First-principles data

Boltzmann equation in r2SCAN gives Cd2OTe [I-42d] (remark: without scattering by electrons) a κ_L,max/κ_L,min at room temperature (r2SCAN, BTE) of 1.04, a minimum principal component of κ_ph(300 K) from the BTE at the r²SCAN level of 2.34 W/mK and an average lattice thermal conductivity at room temperature (r2SCAN) of 2.4 W/mK.
Boltzmann equation in r2SCAN predicts that 3C-germanium carbide has a κ_L,max/κ_L,min at room temperature (r2SCAN, BTE) of 1.00, a minimum principal component of κ_ph(300 K) from the BTE at the r²SCAN level of 286.39 W/mK, a r2SCAN average phonon linewidth-to-frequency ratio at room temperature of 0.1 % and a Tr(κ_L)/3 at room temperature from DFT (r2SCAN) and the Boltzmann transport equation of 286.39 W/mK.